{"compound": "Nb4VCrC2N4", "space_group": "Cm", "system": "-3% biaxial strain in the (100) plane", "method": "DFT (PBEsol)", "lowest optical phonon at the zone centre (negative if imaginary) [cm⁻¹]": 185.5}
{"compound": "Sc-Ti-Ir compound Sc2Ti3Ir", "space_group": "R-3m", "method": "SevenNet-0 (machine-learned potential)", "remark": "doubtful: it relaxed to a cell whose proportions differ from the given one's by over 8%", "lowest optical phonon at the zone centre (negative if imaginary) [cm⁻¹]": 43.22}